Within r2SCAN+rVV10, the etch step (*O)3SiF + SF4(g) → (*O)2SiF2 + *OSF3 (SF4 breaking the Si-O back bond) on hydroxylated α-cristobalite SiO2(101) (4.9 OH/nm², single silanols) (computational cell spanning 1.63 nm² in the surface plane) (remark: charges from the smooth valence density) is found to have a total Bader charge of the atoms that came from the gas (at the transition state) of -0.24 e and a total Bader charge of the atoms that came from the gas (with the products adsorbed) of -0.30 e.
Within r2SCAN+rVV10, the etch step Br2(g) → Br (on 1 N) + Br (on 1 Si), with the surface's N-Si parted (Br2 breaking its Br-Br bond) on clean β-Si3N4(10-10) surface (computational cell spanning 1.32 nm² in the surface plane) (remark: charges from the smooth valence density) is found to have a total Bader charge of the atoms that came from the gas (with the products adsorbed) of -0.50 e.